First-principles data

pristine (111) facet of Ni, ordered monolayer of the phosphonic acid C8H19O3P (R-PO(OH)2 → RPO3* + H2, R = octyl), 3.21 molecules per square nanometre, with 1 in the computational cell | optB88-vdW on rev-vdW-DF2 geometries (remark: not checked against measurements; uncertain by about 0.2 μB) | coating-induced spin moment change of the ferromagnetic slab: 0.4 μB per molecule
pristine (0001) facet of Co, ordered monolayer of the phosphonic acid C12H24F3O3P (R-PO(OH)2 → RPO3H* + ½ H2, R = 12,12,12-trifluorododecyl), 4.76 molecules per square nanometre, with 1 in the computational cell | BEEF-vdW on rev-vdW-DF2 geometries (remark: not checked against measurements; uncertain by about 0.2 μB) | coating-induced spin moment change of the ferromagnetic slab: 0.1 μB per molecule